BaHg (Pm-3m): theory against experiment

Superconducting temperature
- calculated, anisotropic Eliashberg theory in r²SCAN: 0.4 K
- calculated, isotropic Eliashberg theory in PBEsol: 0.3 K
- calculated, isotropic Eliashberg theory in r²SCAN: 0.4 K
- calculated, anisotropic Eliashberg theory in PBEsol: 0.3 K
- expt.: 2.32 K (CsCl type)

Band gap
- calculated, MS2: 0.00 eV
- calculated, rSCAN: 0.00 eV
- calculated, LDA: 0.00 eV
- calculated, PBE+D4: 0.00 eV
- calculated, PW91: 0.00 eV
- calculated, r²SCAN+rVV10: 0.00 eV
- calculated, GGA-PBEsol: 0.00 eV
- calculated, optB86b-vdW: 0.00 eV
- calculated, r²SCAN: 0.00 eV
- calculated, GGA-PBE: 0.00 eV
- calculated, PBE+D3: 0.00 eV
- expt.: 0 eV (CsCl type, a metal, no gap)

Lattice constant a
- calculated, GGA-PBEsol: 4.084 Å
- calculated, GGA-PBE: 4.211 Å
- calculated, r²SCAN: 4.157 Å
- expt.: 4.133 Å (CsCl type)
- expt.: 4.125 Å (CsCl type)
- expt.: 4.131 Å (B2)